Simulation summary

| compound | space group | system | method | remark | result |
|---|---|---|---|---|---|
| Ru | P63/mmc | under a constant hydrostatic pressure of 4 GPa, in tension along [2-1-10], other stresses relaxed, stress and strain counted from the hydrostatic state | r²SCAN | - | ΔH at tensile strain ε = 13.8% 250.2 meV atom⁻¹; ΔH at tensile strain ε = 15% 280.0 meV atom⁻¹ |
| C | Fd-3m | (111)[11-2] shear superimposed on a constant hydrostatic tensile stress of 2 GPa, other stress components relaxed, stress and strain relative to the hydrostatic state | r²SCAN | - | ΔH$_{strain}$ at 1.4% shear strain 1.8 meV atom⁻¹; ΔH$_{strain}$ at 3.5% shear strain 11.1 meV atom⁻¹; ΔH$_{strain}$ at 7% shear strain 43.3 meV atom⁻¹; ΔH$_{strain}$ at 10.5% shear strain 95.0 meV atom⁻¹; ΔH$_{strain}$ at 14% shear strain 164.2 meV atom⁻¹; ΔH$_{strain}$ at 17.5% shear strain 249.0 meV atom⁻¹ |
| TiN | Fm-3m | pulled along [100] under a steady isostatic pressure of 8 GPa, otherwise free to deform, stress and strain zeroed after pressurization | r²SCAN | past the first instability in r2SCAN | ΔH at tensile strain ε = 10% 128.6 meV atom⁻¹; ΔH at tensile strain ε = 12.5% 182.4 meV atom⁻¹; ΔH at tensile strain ε = 15% 238.2 meV atom⁻¹; ΔH at tensile strain ε = 17.5% 293.9 meV atom⁻¹; ΔH at tensile strain ε = 20% 348.1 meV atom⁻¹ |
| GaN | P6$_3$mc | B4 phase, fixed isotropic pressure 8 GPa, tensile axis [2-1-10], all other stresses relaxed, hydrostatic state as the reference for stress and strain | r²SCAN | - | ΔH at tensile strain ε = 15% 184.6 meV atom⁻¹; ΔH at tensile strain ε = 17.5% 238.9 meV atom⁻¹; ΔH at tensile strain ε = 20% 295.4 meV atom⁻¹; ΔH at tensile strain ε = 22.5% 352.6 meV atom⁻¹; ΔH at tensile strain ε = 23.8% 380.5 meV atom⁻¹ |
| Ta | Im-3m | pulled along [100] under a steady isostatic pressure of 8 GPa, otherwise free to deform, stress and strain zeroed after pressurization | r²SCAN | - | ΔH at tensile strain ε = 1% 0.8 meV atom⁻¹; ΔH at tensile strain ε = 2.5% 5.3 meV atom⁻¹; ΔH at tensile strain ε = 5% 20.8 meV atom⁻¹; ΔH at tensile strain ε = 7.5% 44.3 meV atom⁻¹; ΔH at tensile strain ε = 10% 73.9 meV atom⁻¹; ΔH at tensile strain ε = 12.5% 108.2 meV atom⁻¹ |
| Ir | Fm-3m | (111)[11-2] shear superimposed on a constant hydrostatic tensile stress of 2 GPa, other stress components relaxed, stress and strain relative to the hydrostatic state | r²SCAN | past the first instability in r2SCAN | ΔH$_{strain}$ at 12.2% shear strain 120.5 meV atom⁻¹; ΔH$_{strain}$ at 14% shear strain 150.6 meV atom⁻¹; ΔH$_{strain}$ at 15% shear strain 167.7 meV atom⁻¹; ΔH$_{strain}$ at 17.5% shear strain 211.0 meV atom⁻¹ |
| W | Im-3m | relaxed (112)[-1-11] shear, constant hydrostatic P = 4 GPa, stress and strain measured from the pressurized state | r²SCAN | - | ΔH$_{strain}$ at 1.4% shear strain 1.7 meV atom⁻¹; ΔH$_{strain}$ at 3.5% shear strain 10.5 meV atom⁻¹; ΔH$_{strain}$ at 7% shear strain 40.6 meV atom⁻¹; ΔH$_{strain}$ at 10.5% shear strain 87.4 meV atom⁻¹; ΔH$_{strain}$ at 14% shear strain 147.3 meV atom⁻¹; ΔH$_{strain}$ at 17.5% shear strain 214.4 meV atom⁻¹ |
| NiAl | Pm-3m | relaxed (110)[001] shear, constant hydrostatic P = 8 GPa, stress and strain measured from the pressurized state | r²SCAN | - | ΔH$_{strain}$ at 1.4% shear strain 1.0 meV atom⁻¹; ΔH$_{strain}$ at 3.5% shear strain 6.5 meV atom⁻¹; ΔH$_{strain}$ at 7% shear strain 25.7 meV atom⁻¹; ΔH$_{strain}$ at 10.5% shear strain 56.5 meV atom⁻¹; ΔH$_{strain}$ at 14% shear strain 96.9 meV atom⁻¹; ΔH$_{strain}$ at 17.5% shear strain 144.8 meV atom⁻¹ |
| Cu | Fm-3m | (111)[11-2] shear superimposed on a constant hydrostatic tensile stress of 2 GPa, other stress components relaxed, stress and strain relative to the hydrostatic state | r²SCAN | - | ΔH$_{strain}$ at 1.4% shear strain 0.3 meV atom⁻¹; ΔH$_{strain}$ at 3.5% shear strain 1.5 meV atom⁻¹; ΔH$_{strain}$ at 7% shear strain 5.3 meV atom⁻¹; ΔH$_{strain}$ at 10.5% shear strain 10.5 meV atom⁻¹; ΔH$_{strain}$ at 11.4% shear strain 11.9 meV atom⁻¹; ΔH$_{strain}$ at 12.2% shear strain 13.2 meV atom⁻¹ |
| CoSi$_2$ | Fm-3m | fluorite-type structure, under a constant hydrostatic pressure of 4 GPa, in shear on (001) along [110], other stresses relaxed, stress and strain counted from the hydrostatic state | r²SCAN | - | ΔH$_{strain}$ at 1.4% shear strain 0.8 meV atom⁻¹; ΔH$_{strain}$ at 3.5% shear strain 4.9 meV atom⁻¹; ΔH$_{strain}$ at 7% shear strain 19.5 meV atom⁻¹; ΔH$_{strain}$ at 10.5% shear strain 42.3 meV atom⁻¹ |
| InP | F-43m | relaxed (111)[11-2] shear, constant hydrostatic P = 4 GPa, stress and strain measured from the pressurized state | r²SCAN | - | ΔH$_{strain}$ at 1.4% shear strain 0.4 meV atom⁻¹; ΔH$_{strain}$ at 3.5% shear strain 2.3 meV atom⁻¹; ΔH$_{strain}$ at 7% shear strain 8.9 meV atom⁻¹; ΔH$_{strain}$ at 10.5% shear strain 19.2 meV atom⁻¹; ΔH$_{strain}$ at 14% shear strain 32.5 meV atom⁻¹; ΔH$_{strain}$ at 17.5% shear strain 48.5 meV atom⁻¹ |
| RuAl | Pm-3m | under a constant hydrostatic pressure of 4 GPa, in tension along [111], other stresses relaxed, stress and strain counted from the hydrostatic state | r²SCAN | run without spin, though a magnetic state lies lower at the highest stress; past the first instability in r2SCAN | ΔH at tensile strain ε = 30% 483.8 meV atom⁻¹ |
| Ge | Fd-3m | relaxed (111)[11-2] shear, constant hydrostatic P = 8 GPa, stress and strain measured from the pressurized state | r²SCAN | - | ΔH$_{strain}$ at 21% shear strain 103.8 meV atom⁻¹; ΔH$_{strain}$ at 24.5% shear strain 130.7 meV atom⁻¹; ΔH$_{strain}$ at 28% shear strain 157.4 meV atom⁻¹ |
| WSi$_2$ | I4/mmm | C11b structure, (110)[1-11] shear superimposed on a constant hydrostatic tensile stress of 2 GPa, other stress components relaxed, stress and strain relative to the hydrostatic state | r²SCAN | - | ΔH$_{strain}$ at 21% shear strain 312.2 meV atom⁻¹; ΔH$_{strain}$ at 24.5% shear strain 398.3 meV atom⁻¹; ΔH$_{strain}$ at 28% shear strain 483.3 meV atom⁻¹ |
| Al | Fm-3m | pulled along [111] under a steady isostatic pressure of 8 GPa, otherwise free to deform, stress and strain zeroed after pressurization | r²SCAN | past the first instability in r2SCAN | ΔH at tensile strain ε = 35% 460.7 meV atom⁻¹ |
| MoSi$_2$ | I4/mmm | C11b-type, stress-relaxed (110)[1-11] shear, constant hydrostatic P = 4 GPa, stress and strain referenced to the unsheared crystal at P | r²SCAN | - | ΔH$_{strain}$ at 1.4% shear strain 1.6 meV atom⁻¹; ΔH$_{strain}$ at 3.5% shear strain 10.1 meV atom⁻¹; ΔH$_{strain}$ at 7% shear strain 40.1 meV atom⁻¹; ΔH$_{strain}$ at 10.5% shear strain 88.5 meV atom⁻¹; ΔH$_{strain}$ at 14% shear strain 153.2 meV atom⁻¹; ΔH$_{strain}$ at 17.5% shear strain 230.8 meV atom⁻¹ |